DFT results

| crystal | space group | method | remark | ΔHf [eV per atom] |
|---|---|---|---|---|
| C5 Mo1 Nb1 Si3 | R3m, rhombohedral | PBEsol | - | 0.13 |
| Ir2 Mg4 Sr1 Y1 | Amm2, orthorhombic | MACE-MPA-0 (machine-learned potential) | - | -0.37 |
| Co3 Ge1 Ni2 | P-3m1, trigonal | MACE-MPA-0 (machine-learned potential) | - | 0.00 |
| Br3 Pb1 Tl1 | Pnma, orthorhombic | vdW-DF-cx | doubtful: it includes the strain energy of another functional's geometry | -1.17 |
| C5H9I4Hg2NO2 | P1, triclinic | LDA | doubtful: it includes the strain energy of another functional's geometry | -0.51 |
| S2 Se2 Sn1 V1 | P-3m1, trigonal | LDA | doubtful: it includes the strain energy of another functional's geometry | -0.57 |
| As1 Ni1 Zn1 | P4/nmm, tetragonal | RPA@r²SCAN | - | -0.27 |
| Ag1 B2 Br8 Ni1 | P-3m1, trigonal | revTPSS | doubtful: it includes the strain energy of another functional's geometry | -0.23 |